{"compound": "O₂ on an a-HfO₂ slab with a surface density of 6.7 F per nm²", "system": "molecularly adsorbed at 0.84 per nm²", "method": "RPBE-D3//r2SCAN+rVV10", "remark": "not checked against measurements; one small patch, and a learned potential made the glass; the surface is metastable, as it has a lower form", "electronic adsorption energy ΔE_ads, exothermic negative [eV]": -0.15}